First-principles data

BiCuO3 in P21/c, #14 was studied in r²SCAN shifted to the HSE06 gap, where its refractive index n at 36° from [100] (λ = 589 nm) equals 2.95, its nb(589 nm) equals 3.09 and its principal index of refraction at λ = 589 nm with vibration direction 48° from c equals 3.13.
Within r²SCAN+U, TlNpVCl6 in P-31c, #163 is found to have a nearest-neighbour V–Cl distance of 2.51 Å, a nearest-neighbour Np–Cl distance of 2.76 Å and a nearest-neighbour Tl–Cl distance of 3.21 Å.
Rb2Zn2OS2 in C2/m, #12 was studied in r2SCAN, where its per-atom electron population of the occupied S(3p) states equals 5.3 and its occupied S 3p band center relative to the valence band maximum equals -1.85 eV.
Pd7InBi2Te2 in I4/mmm was studied in r2SCAN, where its real part of the dielectric function at 633 nm equals -12 and its absorptive part ε2 of the complex permittivity for 633 nm light equals 16.
La3Cu4Ge4 in Immm was studied in r2SCAN, where its smallest copper–copper separation d_min equals 2.46 Å, its smallest germanium–germanium separation d_min equals 2.50 Å, its nearest-neighbour Cu–Ge distance equals 2.53 Å and its nearest-neighbour La–Ge distance equals 3.08 Å.
Within r²SCAN+rVV10, CaYbI4 in P2/m, #10 is found to have a calculated band gap of 0.80 eV.
HfRh4 in I4/m, #87 was studied in r2SCAN, where its shear modulus μ equals 110 GPa, its elastic modulus equals 286 GPa, its Poisson's ratio σ equals 0.30, its density equals 13.2 g/cm^3, its incompressibility K equals 239 GPa and its universal anisotropy index A^U equals 0.51.
Mn2Ga9 in P21/c, #14 was studied in r2SCAN, where its Mn 3d partial density of states at the Fermi level per eV per Mn atom equals 0.55, its Ga 4s partial density of states at the Fermi level per eV per Ga atom equals 0.048 and its Ga 4p partial density of states at the Fermi level per eV per Ga atom equals 0.20.
Pa(SO4)2F in P-3m1, #164 was studied in r²SCAN shifted to the HSE06 gap, where its direct absorption edge (α = 1 μm⁻¹) equals 3.62 eV, its calculated absorption onset relative to the band gap equals 0.00 eV, its direct absorption edge (α = 10 μm⁻¹) equals 3.74 eV, its α_dir(589 nm) equals 0.00 per μm and its photovoltaic efficiency limit of a 0.5 μm film from direct optical transitions equals 0.8 %.
Within r2SCAN, YMg3Ni8 in R3m, #160 is found to have a 11 component of the elastic stiffness tensor in Voigt notation of 225 GPa, a 12 component of the elastic stiffness tensor in Voigt notation of 95.2 GPa, a 13 component of the elastic stiffness tensor in Voigt notation of 87.7 GPa, a 33 component of the elastic stiffness tensor in Voigt notation of 225 GPa, a 44 component of the elastic stiffness tensor in Voigt notation of 58.9 GPa and a 14 component of the elastic stiffness tensor in Voigt notation of -10.8 GPa.
Within r²SCAN+rVV10, Rb3LiU2Te6 in C2/m, #12 is found to have a total DOS at the Fermi energy calculated with SOC of 0.40 per eV per atom.
La4Bi3As in Cmmm, #65 was studied in r²SCAN+rVV10, where its average volume of lanthanum atoms by Bader partitioning equals 24.7 Å3, its average volume of bismuth atoms by Bader partitioning equals 46.2 Å3 and its average volume of arsenic atoms by Bader partitioning equals 39.4 Å3.
Fr5I2Cl3 in C2/m, #12 was studied in r²SCAN+rVV10, where its electric field gradient Vzz at I equals -0.55 ×10²¹ V/m², its I-site field-gradient asymmetry parameter equals 0.79, its absolute value of the nuclear quadrupole coupling constant of iodine equals 9.17 MHz and its highest nuclear quadrupole resonance frequency of iodine equals 2.51 MHz.
RbKHF in R3m, #160 was studied in r2SCAN, where its mean net atomic charge of Rb from Bader analysis equals 0.82 e, its mean net atomic charge of K from Bader analysis equals 0.83 e, its mean net atomic charge of H from Bader analysis equals -0.77 e and its mean net atomic charge of F from Bader analysis equals -0.88 e.
SrC18 in P-62m was studied in r²SCAN+rVV10, where its ε2^inter(0.5 eV) equals 3.7, its ε2^inter(0.75 eV) equals 28, its ε2^inter(1 eV) equals 15, its ε2^inter(1.25 eV) equals 2.3, its ε2^inter(1.5 eV) equals 2.2 and its ε2^inter(2 eV) equals 2.1.
Within r2SCAN, Na3PtRh3O8 in R-3m, #166 is found to have a per-atom electron population of the occupied Pt(5d) states of 7.7, an occupied Pt 5d band center relative to the valence band maximum of -4.33 eV, a per-atom electron population of the occupied Rh(4d) states of 7.3, an occupied Rh 4d band center relative to the valence band maximum of -2.25 eV, a per-atom electron population of the occupied O(2p) states of 4.9 and an occupied O 2p band center relative to the valence band maximum of -4.42 eV.
Within r2SCAN, Ca2PtSn2 in C2/m, #12 is found to have a per-atom electron population of the occupied Pt(5d) states of 9.2, a Pt 5d-band center vs. EF (occupied states) of -3.24 eV, a per-atom electron population of the occupied Sn(5s) states of 1.6, a Sn 5s-band center vs. EF (occupied states) of -7.35 eV, a per-atom electron population of the occupied Sn(5p) states of 3.4 and a Sn 5p-band center vs. EF (occupied states) of -2.30 eV.
Within r²SCAN+rVV10, CaAgSnTe3 in P21/m, #11 is found to have a plasma frequency of 2.13 eV, an RMS Fermi velocity of 3.41 ×10⁵ m/s, a figure of merit ρ0λ of 39.9 ×10⁻¹⁶ Ω m², a plasma frequency along the direction where it is lowest of 1.23 eV, a largest principal plasma frequency of 3.15 eV and a ρλ along the most favorable axis of 19.2 ×10⁻¹⁶ Ω m².
Ti2AgZn3 in P4/mmm, #123 was studied in r2SCAN, where its highest spin moment in any atom-centred sphere equals 0.78 Bohr magnetons.
Within r2SCAN, MoFe3 in Fm-3m, #225 is found to have a Mo 4d partial density of states at the Fermi level per eV per Mo atom of 0.93 and a Fe 3d partial density of states at the Fermi level per eV per Fe atom of 0.37.
Within r2SCAN, AgCrSnS4 in Imma, #74 is found to have a 11 component of the elastic stiffness tensor in Voigt notation of 115 GPa, a 12 component of the elastic stiffness tensor in Voigt notation of 46.4 GPa, a 13 component of the elastic stiffness tensor in Voigt notation of 60.3 GPa, a 22 component of the elastic stiffness tensor in Voigt notation of 139 GPa, a 23 component of the elastic stiffness tensor in Voigt notation of 68.4 GPa and a 33 component of the elastic stiffness tensor in Voigt notation of 108 GPa.
V2CrFe in P4/mmm was studied in r2SCAN, where its cell volume per atom equals 12.7 Å3/atom.
Fr2MnF5 in P4/mmm, #123 was studied in r²SCAN+U, where its energy above the convex hull equals 0.0 meV/atom, its density equals 5.37 g/cm^3 and its spin-orbit-corrected formation energy per atom equals -2.965 eV per atom.
Rh2HfGa in P4/mmm was studied in r2SCAN, where its total DOS at the Fermi energy calculated with SOC equals 0.36 per eV per atom.